Crystal & Case & Method & Remark & Surface energy γ (mean of both faces, relative to the equally strained crystal) [J m⁻²] & Total energy minus that of the strain-free bulk P21/c structure [meV per cation] & Bulk energy difference ΔE (equally strained parent crystal minus unstrained monoclinic P21/c) [meV per cation] & Magnitude of the vacuum-level offset between the two faces [eV] \\
\hline
m-HfO$_{2}$ (100) slab in vacuum (P21/c, 6 cation layers) & at -1.5% biaxial strain, bare & r2SCAN on r2SCAN+rVV10 geometries & not checked against measurements & 2.01 & 580.7 & 27.6 & 0.00 \\